crystal & case & functional & remark & result \\
\hline
a-SiO$_{2}$ surface covered with fluorine at 4.1 atoms/nm² & inhibitor layer of aniline (bound by aniline + F* → C6H6N* + HF), A = 1.45 nm² per cell & r2SCAN+rVV10 & this method missed its lab check on layers' densities and losses; one patch of a glass that a learned potential made; the full layer is unfavourable at 200 °C and 100 Pa; the slab has a lower form; this layer may not form & saturated surface coverage, with filling stopped when sites run out or the energy gain per further molecule is more than 0.5 eV below that of the first 3.4 molecules per nm² \\
clean a-Al$_{2}$O$_{3}$ surface & inhibitor layer of (dimethylamino)trimethylsilane (bound by SiMe3(NMe2) → SiC4H12N* + CH3*), A = 1.11 nm² per cell & ωB97M-V//r2SCAN+rVV10 & r2SCAN+rVV10 missed its lab check on layers' densities and losses; one more molecule would fit; one patch of a glass that a learned potential made & saturated surface coverage, with filling stopped when sites run out or the energy gain per further molecule is more than 0.9 eV below that of the first 0.9 molecules per nm² \\